1. FeO6Rb2Se2 (R-3m), substitutional indium impurity at the iron site, 1 out of 4: r2SCAN+rVV10 net μ_spin per cell 11 μB, largest local spin magnetic moment μ_spin 3.379 μB